Simulation summary

[optB88-vdW//r2SCAN+rVV10] pristine TiN(100), reaction [C8H17O3P]H* + Ru(EtCp)2 → [C8H17O3P]Ru(EtCp)* + EtCpH (Ru(EtCp)2 = bis(ethylcyclopentadienyl)ruthenium) at a full inhibitor layer of octylphosphonic acid (bound by OctPO3H2 → PC8H18O3* + ½ H2; 5.0 per nm²), less one molecule per cell,, 1.78 nm² cell (remark: not checked against measurements; a lower path may exist; from a constrained structure, not a true saddle): apparent barrier (transition state vs. separated reactants) = 6.82 eV
[rev-vdW-DF2//r2SCAN+rVV10] bare (111) face of copper, reaction Ru(acac)3 → C15H20O6Ru* + H* (by C-H scission; Ru(acac)3 = tris(acetylacetonato)ruthenium), 1.48 nm² cell (remark: r2SCAN+rVV10 missed its lab check on barriers): apparent barrier (transition state vs. separated reactants) = 0.30 eV
[transition-state theory on HSE06-D3(BJ)//r2SCAN+rVV10] a-HfO₂ slab with 6.7 surface OH per nm², reaction C11H19O2* + H2O → Hthd + OH* at a full inhibitor layer of 2,2,6,6-tetramethyl-3,5-heptanedione (enol) (bound by Hthd + OH* → C11H19O2* + H2O; 1.7 per nm²), 1.19 nm² cell, gas at 10 Pa (remark: r2SCAN+rVV10 missed its lab check on layers' densities and losses; crowded by its periodic images; one patch of a glass that a learned potential made): base-10 logarithm of the per-site net rate in s⁻¹ at 150 °C, assuming no competing reactions = -11.0, base-10 logarithm of the per-site net rate in s⁻¹ at 250 °C, assuming no competing reactions = -8.7, base-10 logarithm of the per-site net rate in s⁻¹ at 350 °C, assuming no competing reactions = -7.2, base-10 logarithm of the per-site net rate in s⁻¹ at 450 °C, assuming no competing reactions = -6.0
[transition-state theory on rev-vdW-DF2//r2SCAN+rVV10] bare (0001) face of ruthenium, reaction Co(CO)3(NO) → Co(CO)3* + NO* at a full inhibitor layer of (dimethylamino)trimethylsilane (bound by SiMe3(NMe2) → SiC5H14N* + ½ H2; 1.9 per nm²), 1.57 nm² cell, gas at 10 Pa (remark: not checked against measurements; from a constrained structure, not a true saddle; the inhibitors move aside, over an unknown barrier; the rate leaves out the wait in a deeper state, so may be far too fast; the top may be a constrained point on the way into the layer; with estimated vibrations): lg(k/s⁻¹) for the reaction starting from the adsorbed state, 250 °C = 3.0